HgCsIBr2 (P2_1/m, No. 11) / r²SCAN+rVV10 / Br 4p orbital occupancy per atom 5.6 / Br 4p-band center vs. VBM (occupied states) -1.22 eV
Ag2Cu3Pd6 (R-3m, No. 166) / r2SCAN meta-GGA / Pd 4d orbital occupancy per atom 9.4 / E_F-referenced center of mass of the occupied Pd 4d partial DOS -2.46 eV / Cu 3d orbital occupancy per atom 9.8 / E_F-referenced center of mass of the occupied Cu 3d partial DOS -2.12 eV / Ag 4d orbital occupancy per atom 9.9 / E_F-referenced center of mass of the occupied Ag 4d partial DOS -4.47 eV
Ir2TaYSb2 (Pmn2_1, No. 31) / r2SCAN meta-GGA / Y 4d orbital occupancy per atom 2.2 / Y 4d-band center vs. VBM (occupied states) -2.46 eV / Ta 5d orbital occupancy per atom 3.8 / Ta 5d-band center vs. VBM (occupied states) -2.79 eV / Ir 5d orbital occupancy per atom 8.1 / Ir 5d-band center vs. VBM (occupied states) -3.04 eV
Cs2U3PuO12 (R-3m) / r²SCAN+U / Pu 6d orbital occupancy per atom 1.3 / Pu 6d-band center vs. VBM (occupied states) -3.47 eV / Pu 5f orbital occupancy per atom 4.7 / Pu 5f-band center vs. VBM (occupied states) -1.30 eV / O 2p orbital occupancy per atom 4.6 / O 2p-band center vs. VBM (occupied states) -2.59 eV
Zn2Ir2LaB (P4/mmm, No. 123) / r2SCAN meta-GGA / La 5d orbital occupancy per atom 2.4 / E_F-referenced center of mass of the occupied La 5d partial DOS -2.76 eV / La 4f orbital occupancy per atom 0.2 / E_F-referenced center of mass of the occupied La 4f partial DOS -1.95 eV / Ir 5d orbital occupancy per atom 8.1 / E_F-referenced center of mass of the occupied Ir 5d partial DOS -3.47 eV
ZrCo2B2 (P21/m) / r2SCAN meta-GGA / Zr 4d orbital occupancy per atom 3.0 / E_F-referenced center of mass of the occupied Zr 4d partial DOS -3.11 eV / Co 3d orbital occupancy per atom 7.8 / E_F-referenced center of mass of the occupied Co 3d partial DOS -2.16 eV / B 2p orbital occupancy per atom 2.6 / E_F-referenced center of mass of the occupied B 2p partial DOS -3.94 eV
Cu5Pt4Ni4 (I4/m, No. 87) / r2SCAN meta-GGA / Ni 3d orbital occupancy per atom 8.8 / E_F-referenced center of mass of the occupied Ni 3d partial DOS -2.11 eV / Pt 5d orbital occupancy per atom 9.1 / E_F-referenced center of mass of the occupied Pt 5d partial DOS -3.49 eV / Cu 3d orbital occupancy per atom 9.7 / E_F-referenced center of mass of the occupied Cu 3d partial DOS -2.69 eV
ThPbTl2S4 (P2/m, No. 10) / r²SCAN+rVV10 / Tl 6s orbital occupancy per atom 1.9 / Tl 6s-band center vs. VBM (occupied states) -4.58 eV / Tl 6p orbital occupancy per atom 0.9 / Pb 6s orbital occupancy per atom 1.9 / Pb 6s-band center vs. VBM (occupied states) -6.84 eV / Pb 6p orbital occupancy per atom 1.5
HfBaS3 (C2/m, No. 12) / r²SCAN+rVV10 / Ba 5p orbital occupancy per atom 6.0 / Ba 5p-band center vs. VBM (occupied states) -12.62 eV / Hf 5d orbital occupancy per atom 2.7 / S 3p orbital occupancy per atom 4.9 / S 3p-band center vs. VBM (occupied states) -2.23 eV
C12H13BrO2 (C2) / r²SCAN+rVV10 / Br 4p orbital occupancy per atom 5.0 / Br 4p-band center vs. VBM (occupied states) -1.95 eV
C18H12N2O2 (P-1) / r²SCAN+rVV10 / N 2p orbital occupancy per atom 3.4 / N 2p-band center vs. VBM (occupied states) -5.94 eV
NaUF6 (Fm-3m) / r²SCAN+U / U 6d orbital occupancy per atom 1.3 / U 6d-band center vs. VBM (occupied states) -4.26 eV / U 5f orbital occupancy per atom 2.4 / U 5f-band center vs. VBM (occupied states) -2.04 eV / F 2p orbital occupancy per atom 5.4 / F 2p-band center vs. VBM (occupied states) -3.44 eV
C14H13ClN2PdS (P-1, No. 2) / r²SCAN+rVV10 / C 2p orbital occupancy per atom 2.9 / C 2p-band center vs. VBM (occupied states) -4.88 eV / S 3p orbital occupancy per atom 3.8 / S 3p-band center vs. VBM (occupied states) -3.64 eV / Cl 3p orbital occupancy per atom 5.6 / Cl 3p-band center vs. VBM (occupied states) -1.83 eV
Pt9Sc5Si7 (P-6, No. 174) / r2SCAN meta-GGA / Sc 3d orbital occupancy per atom 1.9 / E_F-referenced center of mass of the occupied Sc 3d partial DOS -2.51 eV / Pt 5d orbital occupancy per atom 9.0 / E_F-referenced center of mass of the occupied Pt 5d partial DOS -4.42 eV / Si 3p orbital occupancy per atom 3.0 / E_F-referenced center of mass of the occupied Si 3p partial DOS -4.29 eV
TlNiAsBr6 (P312) / r²SCAN+U+rVV10 / Tl 6s orbital occupancy per atom 2.0 / Tl 6s-band center vs. VBM (occupied states) -3.60 eV / Tl 6p orbital occupancy per atom 0.8 / Ni 3d orbital occupancy per atom 8.3 / Ni 3d-band center vs. VBM (occupied states) -3.84 eV / As 4s orbital occupancy per atom 2.0
MoTaTi4 (C2/m, No. 12) / r2SCAN meta-GGA / Ti 3d orbital occupancy per atom 2.9 / E_F-referenced center of mass of the occupied Ti 3d partial DOS -1.28 eV / Ta 5d orbital occupancy per atom 4.1 / E_F-referenced center of mass of the occupied Ta 5d partial DOS -1.63 eV / Mo 4d orbital occupancy per atom 5.6 / E_F-referenced center of mass of the occupied Mo 4d partial DOS -1.70 eV
In3Pt2Sc2Ge (Cm, No. 8) / r2SCAN meta-GGA / Sc 3d orbital occupancy per atom 1.8 / E_F-referenced center of mass of the occupied Sc 3d partial DOS -2.14 eV / Pt 5d orbital occupancy per atom 9.0 / E_F-referenced center of mass of the occupied Pt 5d partial DOS -4.00 eV / In 5s orbital occupancy per atom 1.1 / E_F-referenced center of mass of the occupied In 5s partial DOS -6.50 eV
IrPt4 (I4/m) / r2SCAN meta-GGA / Ir 5d orbital occupancy per atom 7.9 / E_F-referenced center of mass of the occupied Ir 5d partial DOS -3.32 eV / Pt 5d orbital occupancy per atom 8.9 / E_F-referenced center of mass of the occupied Pt 5d partial DOS -3.69 eV
CdN4H10S2O8 (P-1, No. 2) / r²SCAN+rVV10 / S 3p orbital occupancy per atom 1.2 / S 3p-band center vs. VBM (occupied states) -5.99 eV / O 2p orbital occupancy per atom 4.9 / O 2p-band center vs. VBM (occupied states) -2.79 eV
Np2In5Cl12 (C2/m, No. 12) / r²SCAN+U / Cl 3p orbital occupancy per atom 5.4 / Cl 3p-band center vs. VBM (occupied states) -4.07 eV
ScMn2O6 (P-31m, No. 162) / r²SCAN+U / Mn 3d orbital occupancy per atom 4.7 / E_F-referenced center of mass of the occupied Mn 3d partial DOS -4.09 eV / Sc 3d orbital occupancy per atom 1.1 / E_F-referenced center of mass of the occupied Sc 3d partial DOS -3.20 eV / O 2p orbital occupancy per atom 4.9 / E_F-referenced center of mass of the occupied O 2p partial DOS -2.87 eV
PtZrSb (Pnma, No. 62) / r2SCAN meta-GGA / Sb 5p orbital occupancy per atom 3.5 / E_F-referenced center of mass of the occupied Sb 5p partial DOS -4.41 eV
ZrAsTe (Immm, No. 71) / r2SCAN meta-GGA / Te 5s orbital occupancy per atom 1.8 / E_F-referenced center of mass of the occupied Te 5s partial DOS -11.11 eV / Te 5p orbital occupancy per atom 4.3 / E_F-referenced center of mass of the occupied Te 5p partial DOS -2.69 eV
Sn4CuIr (I4/mcm, No. 140) / r2SCAN meta-GGA / Ir 5d orbital occupancy per atom 8.2 / E_F-referenced center of mass of the occupied Ir 5d partial DOS -3.55 eV / Cu 3d orbital occupancy per atom 9.8 / E_F-referenced center of mass of the occupied Cu 3d partial DOS -3.32 eV / Sn 5s orbital occupancy per atom 1.5 / E_F-referenced center of mass of the occupied Sn 5s partial DOS -7.76 eV